Calculated properties

α-cristobalite SiO2(101) with 4.9 Si-CH3 per nm², etch step (*O)3Si(CH3) + HF(g) + H2O(g) → (*O)2SiF(CH3) + *OH + H2O(g) (HF breaking the Si-O back bond, with H2O as the proton's relay), 1.63 nm² cell by RPBE//r2SCAN+rVV10 (remark: r2SCAN+rVV10 missed its lab check on barriers) -> activation barrier (from the adsorbed state) 1.52 eV, transition-state energy (relative to the separated reactants) 1.34 eV, reverse barrier (from an intermediate) 0.09 eV